First-principles data

potassium ruthenium hydride (K3RuH7) (space group Fmm2, orthorhombic) was studied in r2SCAN shifted to the HSE06 gap, where its long-wavelength refractive index equals 1.78, its high-frequency dielectric constant ε∞ equals 3.15, its index of refraction at 589 nm equals 1.81, its optical birefringence (λ → ∞) equals 0.015, its birefringence at a wavelength of 589 nm equals 0.023 and its Abbe no. equals 30. C8H17NSSi (space group P-1, triclinic) was studied in r2SCAN+rVV10 shifted to the HSE06 gap, where its long-wavelength refractive index equals 1.68, its high-frequency dielectric constant ε∞ equals 2.83, its index of refraction at 589 nm equals 1.72, its optical birefringence (λ → ∞) equals 0.139, its birefringence at a wavelength of 589 nm equals 0.169 and its Abbe no. equals 25.